{"formula": "AbBcA BaCcB-stacked α-In2Se3 bilayer with the fourfold-coordinated sides facing outward", "case": "stacking read from the bottom up, capitals denote anions, doped in a symmetric double-gate geometry, carrier temperature 300 K, ions clamped, steps taken as upper minus lower vacuum after extrapolating each to halfway between the outermost atomic planes", "xc": "r²SCAN+rVV10", "remark": "this method missed its lab check", "potential jump when doped with 3×10¹³ h⁺/cm² [mV]": 7.8, "potential jump when doped with 1×10¹³ h⁺/cm² [mV]": 12.1, "potential jump when doped with 0.3×10¹³ h⁺/cm² [mV]": 15.5, "potential jump at n = p = 0 [mV]": 17.4, "potential step at an n-type carrier density of 0.3×10¹³ cm⁻² [mV]": 16.5, "potential step at an n-type carrier density of 1×10¹³ cm⁻² [mV]": 13.9}
{"formula": "a-InGaZnO4 at a low density of 5.53 g/cm³", "case": "In atom (with a share of the trapped electrons; neighbours O at 2.16, 2.16, 2.20 and 2.25 Å; nearest metal Ga at 2.65 Å; 1.69 Å from the defect) at an O vacancy (charge 0; the missing O was bonded to 3 In and 1 Ga; nearest metals In at 1.7 Å, Ga at 1.8 Å, In at 2.4 Å, In at 2.6 Å and Zn at 3.3 Å)", "xc": "HSE06 ΔSCF on r²SCAN geometries", "remark": "not checked against measurements; a learned potential made the glass", "ΔEB(In 3d) with respect to the pristine-film In average [eV]": -0.51}
{"formula": "Pt/β-Mo2N(001) (single adatom, clean surface)", "xc": "r²SCAN+rVV10", "remark": "this method missed its lab check on barriers; the slab's magnetism may be an artefact", "hopping barrier along the easiest diffusion direction [eV]": 1.670, "Ea for hopping along the second-fastest diffusion direction [eV]": 1.722}
{"formula": "wurtzite AlN with Ca on 8.33% of the cation sites and Hf on 8.33% of the cation sites", "case": "(0001) film at -2% biaxial strain, one quasi-random Al40Ca4Hf4N48 cell", "xc": "LDA", "remark": "the same calculation in r2SCAN+rVV10 missed its lab check", "thickness-mode electromechanical coupling coefficient kt² [%]": 5.9}
{"formula": "gas-phase reaction PdOBr⁻ → PdO⁻ + Br", "xc": "ωB97M-V//ωB97X-D3(BJ)", "remark": "not checked against measurements", "dissociation energy at 0 K [eV]": 4.22}
{"formula": "reaction AlH* → Al* + H* on Al-terminated γ-TiAl(110)", "xc": "harmonic transition-state theory on r²SCAN+rVV10//rev-vdW-DF2", "remark": "the same calculation in rev-vdW-DF2 missed its lab check on barriers; the slab's lower magnetic state isn't used", "log₁₀ of the forward rate constant kf (s⁻¹) at 200 °C": 1.7, "log₁₀ of the forward rate constant kf (s⁻¹) at 300 °C": 3.6, "log₁₀ of the forward rate constant kf (s⁻¹) at 400 °C": 5.0, "log10 of the reverse rate constant in s⁻¹ at 300 °C, per site at unit coverages": 5.6}
{"formula": "vacant O site in amorphous In–Ga–Zn oxide (In:Ga:Zn = 1:3:6)", "case": "154-atom supercell, sample 1, EF at the CBM, referenced to ½O2", "xc": "HSE06", "remark": "a learned potential made the glass; not checked against measurements", "E_f + Em (lowest formation energy, long-range migration barrier), q = +2 [eV]": 4.59}
{"formula": "the aqueous cleavage of the Si-N bond of Si(OH)2-NH in the ring Si(OH)2NH(SiH2NH) (a cluster model of silicon nitride) by acid hydrolysis with H3O⁺", "case": "3 further explicit waters, etchant at 1 mol/L, associative path", "xc": "DLPNO-CCSD(T)/CBS//B3LYP-D4 plus ωB97M-V/SMD solvation", "remark": "this method missed its lab check; the change with temperature is unreliable; ωB97M-V's Si-N barriers are far below those from measured etch rates", "log10 of the pseudo-first-order Eyring rate constant per bond in s⁻¹ at 80 °C and 1 mol/L etchant": 10.5, "log10 of the pseudo-first-order Eyring rate constant per bond in s⁻¹ at 160 °C and 1 mol/L etchant": 9.4}
{"formula": "gaseous N,N'-dimethyl-2,4-pentanediimine (enamine) (Hnacnac)", "case": "C atom (bonded to 3 H and C; C-C 1.50 Å), isolated, in vacuum", "xc": "HSE06 ΔSCF on r²SCAN+rVV10 geometries", "C 1s core ionization energy (vacuum-level reference, calibrated using one measured peak) [eV]": 290.73, "shift in C 1s core ionisation energy relative to carbon attached to 4 H in CH4 gas [eV]": -0.11}
{"formula": "aqueous reaction of [Al(OH)3-NH2]⁻, a cluster representing AlN in basic solution, with HF2⁻ to cleave the Al-N bond", "case": "pathway with the entering group first bound to the metal, at 1 M etchant with 3 more explicit waters", "xc": "LC-ωPBE-D3(BJ)/SMD//B3LYP-D4", "remark": "this method missed its lab check; continuum solvation is poor at so high a charge; the metal has fewer neighbors than in many solids, so may react far more easily than its film; the metal may hold too few waters; ωB97M-V's barriers on metals are below measured ones", "Gibbs free energy of activation ΔG‡ at 25 °C for the greatest climb from the reactants or any previously reached minimum [kJ mol⁻¹]": 15.3, "log10 of the pseudo-first-order Eyring rate constant per bond in s⁻¹ at 25 °C and 1 mol/L etchant": 10.1}
{"formula": "interstitial H in non-crystalline In-Ga oxide of metal ratio In:Ga = 3:1", "case": "180-atom supercell, sample 5", "xc": "r²SCAN + transition-state theory", "remark": "a learned potential made the glass; the activation energy is too high, to judge by measurements", "base-10 logarithm of the defect diffusivity in cm²/s at 100 °C in the +1 charge state": -22.9, "base-10 logarithm of the defect diffusivity in cm²/s at 200 °C in the +1 charge state": -18.3, "base-10 logarithm of the defect diffusivity in cm²/s at 300 °C in the +1 charge state": -15.3, "base-10 logarithm of the defect diffusivity in cm²/s at 400 °C in the +1 charge state": -13.2}
{"formula": "gas-phase oxygen transfer Rh(acac) + N2O → RhO(acac) + N2", "case": "acac: acetylacetonate", "xc": "transition-state theory with Eckart tunneling on ωB97M-V//ωB97X-D3(BJ)", "remark": "this method missed its lab check on rates; a ground state's spin is unsure", "log10 P_rxn (per collision, T = 100 °C, high-pressure limit)": -11.4, "log10 P_rxn (per collision, T = 200 °C, high-pressure limit)": -10.0, "log10 P_rxn (per collision, T = 300 °C, high-pressure limit)": -9.1, "log10 P_rxn (per collision, T = 400 °C, high-pressure limit)": -8.4}
{"formula": "P21/c phase of HfO2", "case": "on a (101) polar-phase template at +2% epitaxial strain, each phase in its own minimum-energy orientation", "xc": "PBEsol", "remark": "not checked against measurements", "shortest lattice parameter of the pseudocubic cell [angstrom]": 4.984, "second-longest pseudocubic lattice parameter [angstrom]": 5.093, "longest pseudocubic axis [angstrom]": 5.118}
{"formula": "bare copper(111)", "case": "(cyclopentadienyl)tris(dimethylamido)hafnium adsorbed on a full inhibitor layer of acetic acid (bound by AcOH → C2H3O2* + ½ H2; 6.7 per nm²), less one molecule per cell,, surface cell area 1.48 nm²", "xc": "transition-state theory on r²SCAN+rVV10", "remark": "not checked against measurements; with estimated vibrations", "Arrhenius activation energy for molecular desorption (250 °C) [eV]": 0.64, "log10 A (s⁻¹), molecular desorption, 250 °C": 19.1, "150 °C rate constant for desorption as the intact molecule, as log10(k/s⁻¹)": 11.4, "250 °C rate constant for desorption as the intact molecule, as log10(k/s⁻¹)": 12.9}
{"formula": "V_O near the a-Al2O3/a-InGa3Zn2O8 interface", "case": "2.6 Å from interface 1 in a-InGa3Zn2O8, coordinated by 1 Ga and 2 Zn", "xc": "HISS", "remark": "one site in one model; includes a wider rearrangement of the stack; not converged with the cell's size; a lower structure may be missing; the same calculation in HSE06 missed its lab check", "U_eff (q = +1) [eV]": -1.17}
{"formula": "initially bare Si0.5Ge0.5(100), with buckled dimers (p(2×2)), after adsorbing 3.3 HCl per nm²", "case": "reaction HCl(g) → HCl(surface, split or whole), 1.23 nm² supercell", "xc": "rev-vdW-DF2//r²SCAN+rVV10", "remark": "r2SCAN+rVV10 missed its lab check on metals; one random arrangement of the alloy", "average reaction energy from zero to this coverage [eV]": -2.19, "coverage-averaged reaction energy, 1.6 nm⁻² → this coverage [eV]": -2.24}
{"formula": "solid Ti(C8H9)(C7H7) (C8H9 has SMILES C=CCc1ccc[cH-]1, C7H7 has SMILES C1=CC=C[CH-]C=C1)", "case": "molecular crystal, space group P21/c, 4 formula units per primitive cell, hypothetical packing copied from the Zr analogue, an ordered model of a disordered crystal", "xc": "r²SCAN-D4//rev-vdW-DF2", "remark": "the same calculation in rev-vdW-DF2 missed its lab check on differences between like compounds", "vibrationless sublimation energy Δ_subE at 0 K [kJ mol⁻¹]": 99.9, "enthalpy of sublimation at 298 K, estimated as the static sublimation energy minus 2RT [kJ mol⁻¹]": 94.9, "dispersion component (D4) of the static energy of sublimation [kJ mol⁻¹]": 61.5}
{"formula": "gaseous Cr(PF3)3", "xc": "ωB97M-V//PBE0-D3(BJ)", "remark": "a ground state's spin is unsure", "spin multiplicity of the ground state": 5}
{"formula": "*Ti(NH)Br4 → *Ti(NH)Br3 + *Br on the N/Ti-terminated TiN(100) facet", "xc": "rev-vdW-DF2", "remark": "this method puts whole depositions too far uphill", "reaction energy with each species adsorbed separately [eV]": -0.89}
{"formula": "H-capped Si(111) (every first-layer Si bearing a single H)", "case": "ordered monolayer of the alkyne C14H26 (Si-H* + R-C≡CH → Si-CH=CHR*, R = dodecyl), molecules packed at 5.21 per nm², 2 to a cell", "xc": "BEEF-vdW on rev-vdW-DF2 geometries", "remark": "this kind of calculation missed its lab check; such changes were mostly too negative", "coating-induced vacuum level shift without band bending [eV]": -1.15}
{"formula": "gaseous Ir(OMe)⁻", "case": "doublet, anion of: methoxoiridium", "xc": "ωB97X-D3(BJ)", "remark": "a ground state's spin is unsure", "net Hirshfeld charge on the Ir atom [e]": -0.57, "Hirshfeld partial charge on the methoxido ligand [e]": -0.43, "Hirshfeld spin population on the Ir atom": 0.99, "Hirshfeld ρ_spin(OCH₃)": 0.01}
{"formula": "the reaction SiCl3OC(CH3)(CHC(CH3)(O))* → SiCl2OC(CH3)(CHC(CH3)(O))* + Cl* on Si-terminated PtSi(011) (axes b < a < c)", "xc": "harmonic transition-state theory on r²SCAN+rVV10//rev-vdW-DF2", "remark": "the same calculation in rev-vdW-DF2 missed its lab check on barriers; a lower, chelated state may have been missed", "log₁₀ of the forward rate constant kf (s⁻¹) at 200 °C": 2.4, "log₁₀ of the forward rate constant kf (s⁻¹) at 300 °C": 4.1, "log₁₀ of the forward rate constant kf (s⁻¹) at 400 °C": 5.4}
{"formula": "Si dangling bond backed by two O and one Si near the SiO2/Si(001) interface (model 2)", "case": "0.9 Å into the amorphous SiO2 from interface 1, total charge 0, reaction: Si-H + HF → Si-F + H2", "xc": "r²SCAN+rVV10", "remark": "one path at one site in one model; the reactants have a lower arrangement; not checked against measurements", "forward energy barrier [eV]": 1.12, "reaction energy, ΔE [eV]": -1.46}
{"formula": "NH3 adsorbed on Rh(111) already carrying 7.9 NH adsorbates per square nanometre", "case": "supercell area of 1.01 nm²", "xc": "rev-vdW-DF2", "remark": "this method missed its lab check on clean surfaces; it binds differently on the clean surface", "change in adsorbate binding energy from the clean surface (positive = weakened, negative = strengthened) [eV]": 0.82}
{"formula": "AlN", "case": "O-on-N substitution next to H at an interstitial site, charge +1, spin 1/2, about Cs symmetry, nucleus: N with 4 Al at 1.89 to 1.92 Å and 1 H at 2.14 Å, 2.14 Å from the atom with the most spin", "xc": "HSE06", "remark": "this charge is never the stable one", "site-projected net spin of p character (PAW sphere) [electrons]": 0.036}
{"formula": "beta-Ga2O3", "sg": "C2/m", "case": "As-on-O substitution, charge 0, spin 1/2, on the O site with 3 Ga at a mean 1.91 Å, about Cs symmetry, nucleus: Ga with 5 O at 1.94 to 2.17 Å and 1 As at 2.34 Å, 2.34 Å from the atom with the most spin, mean of 2 alike", "xc": "DD-PBE0 on HSE06 geometries", "remark": "this charge is never the stable one; the isotropic part lacks core polarization", "isotropic hf interaction constant a of ⁶⁹Ga [MHz]": 82.4, "Ga-69 dipolar hyperfine constant A_dip (A∥ = A_iso + 2A_dip) [MHz]": 7.46}
{"formula": "fluorinated bixbyite Y2O3(111) with 3.1 F/nm²", "case": "reaction Y* + F* + Al(CH3)3(g) → Y(CH3)* + AlF(CH3)2(g) at a top Y atom (originally bonded to 3 O and 3 F), 1.94 nm² supercell", "xc": "ωB97M-V//r²SCAN+rVV10", "remark": "not checked against measurements", "ligand uptake energy (negative = exothermic) [eV]": 0.86}
{"formula": "the gas-phase dissociative electron attachment e⁻ + IrClBr → IrCl + Br⁻", "xc": "r²SCAN-D4//ωB97X-D3(BJ)", "remark": "not checked against measurements", "thermochemical threshold Eth(0 K) [eV]": 0.36}
{"formula": "gas-phase formation of MoO2(SiH3)Cl and SiH3Cl from MoO2Cl2 and Si2H6 by silylation", "xc": "PBE0-D3(BJ)//ωB97X-D3(BJ)", "remark": "not checked against measurements; a species has a lower, rearranged form", "298 K reaction enthalpy [kJ mol⁻¹]": 27.5}
{"formula": "GaSb", "sg": "F-43m", "case": "slip by 1/2[1-10] on the (111) plane, shuffle set, 3% tensile strain normal to the slip plane, including work against the constant normal stress", "xc": "r2SCAN", "remark": "not checked against measurements", "unstable stacking energy, atoms relaxed only perpendicular to the fault plane [mJ/m²]": 1009, "normalized displacement at the GSFE curve maximum, with atoms relaxed only normal to the fault plane": 0.5, "peak restoring shear stress from the GSFE curve, normal-only relaxation [GPa]": 8.08}
{"formula": "the reaction Mo((CH3)3CN)2* + O* → Mo(CH3C(CH2)(CH3)N)((CH3)3CN)* + OH* on Mo(111)", "xc": "harmonic transition-state theory on rev-vdW-DF2", "remark": "this method missed its lab check on barriers", "lg(kf/s⁻¹) at 200 °C, site-normalised, unit coverages": 3.8, "lg(kf/s⁻¹) at 300 °C, site-normalised, unit coverages": 5.4, "lg(kf/s⁻¹) at 400 °C, site-normalised, unit coverages": 6.5, "log10 of the reverse rate constant in s⁻¹ at 300 °C, per site at unit coverages": 9.2}
{"formula": "La_Zr–V_O pair at the 180° domain wall lying in the (100) plane of the polar o-phase (Pca2₁) of ZrO2", "case": "with the tetragonal pattern reversed and the polar layers in register, charge +1, defect at (0, 0, 0) and (0.25, -0.25, -0.25) of the non-polar parent's cell, 3-fold O site, one defect per 51 Å² of wall", "xc": "r²SCAN+rVV10", "remark": "not checked against measurements; uncorrected for its images' field, which can attract the wall", "defect energy offset between the two domains, magnitude [eV]": 0.138}